Q: What does r2SCAN give for S_Co at the coincidence interface of B20 CoSi(001) with O-terminated α-quartz SiO₂(0001) (substitution at the most open Co site, coverage one solute per 1.54 nm², 8 and 7 surface cells matched, relative rotation 0°, SiO₂ strained 2.9% and 1.8%) (remark: not checked against measurements; an idealized interface, with no sites tried inside the SiO2; the partner has distorted; the host has moments that may be an artifact; the interface was relaxed in a higher electronic state; the solute relaxes over 1 Å off that site)?
A: The segregation energy from a substitutional site in bulk CoSi (negative if bound) is -5.04 eV.

Task: estimate the r2SCAN result for Si substituting for Co at the coincidence interface of B20 CoSi(001) with Ti-terminated TiN(111) (substituting on the most open Co site, one antisite atom per 1.15 nm², matched at 6:15 surface cells, rotated by 0°, TiN strained by 1.5% and -2.4%) (remark: not checked against measurements; an idealized interface, with no sites tried inside the TiN; the host has moments that may be an artifact; the interface was relaxed in a higher electronic state).
Answer: segregation energy from a substitutional site in bulk CoSi (negative if bound) -1.99 eV